Computed values

Calculations on (0001)-oriented wurtzite Al$_{0.67}$Sc$_{0.33}$N between shorted (111)-oriented platinum electrodes (8 cation planes thick, ordered alloy with zigzag chains of the rarer cation, fcc Pt strained to fit the film, abrupt single-domain model, with 1/3 H added for each outermost cation at its top interface, polarized toward the top interface, at the interface that the polarization points toward) with r²SCAN+rVV10 (remark: not checked against measurements) yield an areal density of contacts between hydrogen in the film and platinum in the electrode of 10.9 per nm², a shortest distance from a film hydrogen atom to an electrode platinum atom of 1.79 Å, a mean contact distance between the film's hydrogen and the electrode's platinum atoms of 1.82 Å, an areal density of contacts between aluminum in the film and platinum in the electrode of 7.2 per nm², a shortest distance from a film aluminum atom to an electrode platinum atom of 2.56 Å and a mean contact distance between the film's aluminum and the electrode's platinum atoms of 2.61 Å.